DFT results

monoclinic PbSe2 [No. 12] by r²SCAN+rVV10 shifted to the HSE06 gap => RI (long-wavelength limit) 3.26, electronic contribution to the dielectric constant 10.7, refractive index at 589 nm 3.68, long-wavelength Δn 0.460, birefringence at 589 nm 0.838, direct-transition absorption onset at α = 1 × 10⁴ cm⁻¹ 1.15 eV
orthorhombic Ba5P2OSe [No. 36] by r²SCAN+rVV10 shifted to the HSE06 gap => RI (long-wavelength limit) 2.60, electronic contribution to the dielectric constant 6.76, refractive index at 589 nm 2.97, long-wavelength Δn 0.065, birefringence at 589 nm 0.180, direct-transition absorption onset at α = 1 × 10⁴ cm⁻¹ 1.30 eV
trigonal W3Se2S4 [No. 156] by r²SCAN shifted to the HSE06 gap + spin-orbit coupling => RI (long-wavelength limit) 3.32, electronic contribution to the dielectric constant 11.0, refractive index at 589 nm 3.99, long-wavelength Δn 0.731, birefringence at 589 nm 1.366, direct-transition absorption onset at α = 1 × 10⁴ cm⁻¹ 1.82 eV
scheelite-type NaLaMo2O8 [I-4] by r²SCAN shifted to the HSE06 gap => RI (long-wavelength limit) 2.05, electronic contribution to the dielectric constant 4.21, refractive index at 589 nm 2.10, long-wavelength Δn 0.050, birefringence at 589 nm 0.055, Abbe no. 28 [observed: NaLaMo2O8 (I41/a): refractive index 1.97 (single crystal, approximate, 1-10% Nd-doped laser crystal)]
TlCuScF6 [C2] by r²SCAN shifted to the HSE06 gap => RI (long-wavelength limit) 1.52, electronic contribution to the dielectric constant 2.30, refractive index at 589 nm 1.53, long-wavelength Δn 0.040, birefringence at 589 nm 0.043, Abbe no. 57
tetragonal KPaO2Se [No. 99] by r²SCAN shifted to the HSE06 gap => RI (long-wavelength limit) 2.17, electronic contribution to the dielectric constant 4.69, refractive index at 589 nm 2.27, long-wavelength Δn 0.357, birefringence at 589 nm 0.467, Abbe no. 13
monoclinic Sr3Co2WO9 [No. 12] by r²SCAN+U shifted to the HSE06 gap => RI (long-wavelength limit) 2.28, electronic contribution to the dielectric constant 5.19, refractive index at 589 nm 2.44, long-wavelength Δn 0.019, birefringence at 589 nm 0.068, direct-transition absorption onset at α = 1 × 10⁴ cm⁻¹ 2.62 eV
Cu2Al2TeSe3 [C2] by r²SCAN shifted to the HSE06 gap => RI (long-wavelength limit) 2.61, electronic contribution to the dielectric constant 6.82, refractive index at 589 nm 2.87, long-wavelength Δn 0.010, birefringence at 589 nm 0.069, direct-transition absorption onset at α = 1 × 10⁴ cm⁻¹ 2.23 eV
hexagonal Na3Ca3AlSb4 [No. 186] by r²SCAN+rVV10 shifted to the HSE06 gap => RI (long-wavelength limit) 2.88, electronic contribution to the dielectric constant 8.31, refractive index at 589 nm 3.48, long-wavelength Δn 0.042, birefringence at 589 nm 0.119, direct-transition absorption onset at α = 1 × 10⁴ cm⁻¹ 1.83 eV
monoclinic Cs4CuAgAs2 [No. 12] by r²SCAN+rVV10 shifted to the HSE06 gap => RI (long-wavelength limit) 2.56, electronic contribution to the dielectric constant 6.58, refractive index at 589 nm 3.20, long-wavelength Δn 0.317, birefringence at 589 nm 0.928, direct-transition absorption onset at α = 1 × 10⁴ cm⁻¹ 1.84 eV
PbSc2Se4 [Pnma] by r²SCAN+rVV10 shifted to the HSE06 gap => RI (long-wavelength limit) 3.03, electronic contribution to the dielectric constant 9.21, refractive index at 589 nm 3.45, long-wavelength Δn 0.050, birefringence at 589 nm 0.077, direct-transition absorption onset at α = 1 × 10⁴ cm⁻¹ 2.52 eV
Nb3SeCl7 [P3m1] by r²SCAN+rVV10 shifted to the HSE06 gap => RI (long-wavelength limit) 2.52, electronic contribution to the dielectric constant 6.37, refractive index at 589 nm 2.34, long-wavelength Δn 0.371, birefringence at 589 nm 0.273, direct-transition absorption onset at α = 1 × 10⁴ cm⁻¹ 1.66 eV
Cs3Bi2UTe6 [C2/m] by r²SCAN+rVV10 shifted to the HSE06 gap => RI (long-wavelength limit) 2.80, electronic contribution to the dielectric constant 7.85, refractive index at 589 nm 3.00, long-wavelength Δn 0.288, birefringence at 589 nm 0.210, direct-transition absorption onset at α = 1 × 10⁴ cm⁻¹ 1.72 eV
monoclinic Sr2ZnMoO6 [No. 12] by r²SCAN shifted to the HSE06 gap => RI (long-wavelength limit) 2.21, electronic contribution to the dielectric constant 4.87, refractive index at 589 nm 2.30, long-wavelength Δn 0.012, birefringence at 589 nm 0.013, Abbe no. 17
monoclinic C10H8I2N2Zn [No. 15] by r²SCAN+rVV10 shifted to the HSE06 gap => RI (long-wavelength limit) 1.87, electronic contribution to the dielectric constant 3.50, refractive index at 589 nm 1.94, long-wavelength Δn 0.283, birefringence at 589 nm 0.348, Abbe no. 15
monoclinic NaLi2Rh3O6 [No. 12] by r²SCAN shifted to the HSE06 gap => RI (long-wavelength limit) 2.35, electronic contribution to the dielectric constant 5.52, refractive index at 589 nm 2.46, long-wavelength Δn 0.309, birefringence at 589 nm 0.359, Abbe no. 15
rhombohedral Pb3GeSe4 [No. 160] by r²SCAN+rVV10 shifted to the HSE06 gap => RI (long-wavelength limit) 3.88, electronic contribution to the dielectric constant 15.0, refractive index at 589 nm 4.80, long-wavelength Δn 0.204, birefringence at 589 nm 0.357, direct-transition absorption onset at α = 1 × 10⁴ cm⁻¹ 1.26 eV
rhombohedral Rb3(B12H12)At [No. 166] by r²SCAN shifted to the HSE06 gap + spin-orbit coupling => RI (long-wavelength limit) 1.79, electronic contribution to the dielectric constant 3.21, refractive index at 589 nm 1.83, long-wavelength Δn 0.010, birefringence at 589 nm 0.012, Abbe no. 33
rhombohedral KYSe2 [No. 166] by r²SCAN+rVV10 shifted to the HSE06 gap => RI (long-wavelength limit) 2.25, electronic contribution to the dielectric constant 5.07, refractive index at 589 nm 2.38, long-wavelength Δn 0.111, birefringence at 589 nm 0.151, Abbe no. 12
triclinic CaFeP2O7 [No. 2] by r²SCAN+U shifted to the HSE06 gap => RI (long-wavelength limit) 1.70, electronic contribution to the dielectric constant 2.89, refractive index at 589 nm 1.72, long-wavelength Δn 0.028, birefringence at 589 nm 0.030, Abbe no. 64
LiPaPN [P4/nmm] by r²SCAN shifted to the HSE06 gap + spin-orbit coupling => RI (long-wavelength limit) 3.86, electronic contribution to the dielectric constant 14.9, refractive index at 589 nm 4.39, long-wavelength Δn 0.490, birefringence at 589 nm 0.119, direct-transition absorption onset at α = 1 × 10⁴ cm⁻¹ 0.67 eV
RbK2InCl6 [R3] by r²SCAN+rVV10 shifted to the HSE06 gap => RI (long-wavelength limit) 1.61, electronic contribution to the dielectric constant 2.58, refractive index at 589 nm 1.63, long-wavelength Δn 0.006, birefringence at 589 nm 0.006, Abbe no. 42
triclinic C20H24CdCl2N8 [No. 2] by r²SCAN+rVV10 shifted to the HSE06 gap => RI (long-wavelength limit) 1.78, electronic contribution to the dielectric constant 3.17, refractive index at 589 nm 1.83, long-wavelength Δn 0.330, birefringence at 589 nm 0.378, Abbe no. 19
rhombohedral Rb2NaAl3F12 [No. 166] by r²SCAN shifted to the HSE06 gap => RI (long-wavelength limit) 1.37, electronic contribution to the dielectric constant 1.88, refractive index at 589 nm 1.38, long-wavelength Δn 0.004, birefringence at 589 nm 0.004, Abbe no. 130
NaTa(BO3)2 [R-3] by r²SCAN shifted to the HSE06 gap => RI (long-wavelength limit) 1.80, electronic contribution to the dielectric constant 3.24, refractive index at 589 nm 1.83, long-wavelength Δn 0.114, birefringence at 589 nm 0.121, Abbe no. 39
tetragonal Sr4PbCl10 [No. 87] by r²SCAN shifted to the HSE06 gap + spin-orbit coupling => RI (long-wavelength limit) 1.80, electronic contribution to the dielectric constant 3.23, refractive index at 589 nm 1.83, long-wavelength Δn 0.001, birefringence at 589 nm 0.001, Abbe no. 31
monoclinic Rb2SrAs2O7 [No. 15] by r²SCAN shifted to the HSE06 gap => RI (long-wavelength limit) 1.64, electronic contribution to the dielectric constant 2.68, refractive index at 589 nm 1.65, long-wavelength Δn 0.030, birefringence at 589 nm 0.031, Abbe no. 55
triclinic KC2O4N5·2H2O [No. 1] by r²SCAN+rVV10 shifted to the HSE06 gap => RI (long-wavelength limit) 1.73, electronic contribution to the dielectric constant 2.99, refractive index at 589 nm 1.79, long-wavelength Δn 0.466, birefringence at 589 nm 0.561, Abbe no. 14
rhombohedral K3Tl3ZnF8 [No. 166] by r²SCAN shifted to the HSE06 gap => RI (long-wavelength limit) 1.67, electronic contribution to the dielectric constant 2.80, refractive index at 589 nm 1.71, long-wavelength Δn 0.027, birefringence at 589 nm 0.040, Abbe no. 24
Pb2MnUO6 [C2/m] by r²SCAN+U shifted to the HSE06 gap => RI (long-wavelength limit) 2.35, electronic contribution to the dielectric constant 5.54, refractive index at 589 nm 2.48, long-wavelength Δn 0.069, birefringence at 589 nm 0.057, direct-transition absorption onset at α = 1 × 10⁴ cm⁻¹ 2.89 eV
monoclinic Mn2PdO6 [No. 12] by r²SCAN+U+rVV10 shifted to the HSE06 gap => RI (long-wavelength limit) 2.60, electronic contribution to the dielectric constant 6.78, refractive index at 589 nm 2.78, long-wavelength Δn 0.599, birefringence at 589 nm 0.693, Abbe no. 12
orthorhombic Pb2SBr2 [No. 63] by r²SCAN shifted to the HSE06 gap + spin-orbit coupling => RI (long-wavelength limit) 2.60, electronic contribution to the dielectric constant 6.77, refractive index at 589 nm 2.93, long-wavelength Δn 0.060, birefringence at 589 nm 0.067, direct-transition absorption onset at α = 1 × 10⁴ cm⁻¹ 2.34 eV